When Hf7ZrO16 [P1, #1] is calculated with r²SCAN (remark: signs depend on the cell's orientation), the second-harmonic generation coefficient d32 is 0.14 pm/V, the second-harmonic generation coefficient d14 is 0.09 pm/V, the second-harmonic generation coefficient d33 is -0.08 pm/V and the second-harmonic generation coefficient d31 is -0.03 pm/V.